| Compound | Space group | Functional | Result | lab value |
|---|---|---|---|---|
| Y6MnGe2S14 | P3, #143 | DFT-r2SCAN | shear modulus 30.3 GPa; Young's modulus 78.6 GPa; transverse contraction ratio 0.30; crystallographic density Dx 4.03 g/cm3; inverse volume compressibility 61.0 GPa; universal anisotropy index A^U 2.3 | Y6MnGe2S14 (hexagonal, P63): density 4.11 g/cm³ (calculated from X-ray cell) |
| PdP3O9 | P-1, #2 | DFT-r2SCAN | effective mass of holes in the a direction 7.7 m_0 | - |
| Ti8Ru3Pd | P4/mmm, #123 | DFT-r2SCAN | stiffness coefficient c11 315 GPa; stiffness coefficient c12 95.3 GPa; stiffness coefficient c13 114 GPa; stiffness coefficient c33 245 GPa; stiffness coefficient c44 82.6 GPa; stiffness coefficient c66 70.3 GPa | - |
| La2GaGe | P2_1/m, #11 | DFT-r2SCAN | minimum gallium–germanium bond distance d_min 2.64 Å; minimum lanthanum–germanium bond distance d_min 3.20 Å | - |
| MoMn2Co | Fm-3m | DFT-r2SCAN | dip position in the reflection spectrum 550 nm; dip reflectance 55 % | - |
| Y4Cu3Al | Pmm2, #25 | DFT-r2SCAN | mean Bader charge on yttrium atoms 1.47 e; mean Bader charge on copper atoms -1.58 e; mean Bader charge on aluminum atoms -1.13 e | - |
| Ba2AsI | R-3m, #166 | r2SCAN+rVV10 | calculated smallest same-k valence-to-conduction gap with SOC 1.35 eV | - |
| Ni6Pd2Pt | P4_2/mnm, #136 | DFT-r2SCAN | mean Bader charge on nickel atoms 0.19 e; mean Bader charge on palladium atoms -0.28 e; mean Bader charge on platinum atoms -0.56 e | - |